Computed values

formula, space group, case, method, remark, result
tetragonal CdCs2F4, I4/mmm, "(001)-oriented surface, thickness t = 7.4 Å", GGA-PBE, -, ionization potential (IP) 5.39 eV
AuCu, P-6m2, "(11-20) surface, 8.6 Å film", PBEsol+D3(BJ), -, E_vac − EF 4.59 eV
rock-salt LuBi, Fm-3m, "(001) surface, 15.5 Å film", revPBE, doubtful: it includes the strain energy of another functional's geometry, surface energy 0.44 J m-2
arsenic, -, "substitutional Te (Te_As) in a sheet, sublattice concentration 1/32", HSE, -, maximum site-projected spin moment 0.208 μB